First-principles data

compound  space group  case  method  result
GaAlO3  R3c  (11-20) surface, 4.9 Å film  PBEsol+D3(BJ)  IP 6.86 eV
W5Mo3  C2/m  -  MACE-MPA-0 (machine-learned potential)  modulus of rigidity (Hill average) 138.6 GPa; Hill-averaged Young's modulus 366.8 GPa; Poisson's ratio from the Hill-averaged bulk and shear moduli 0.324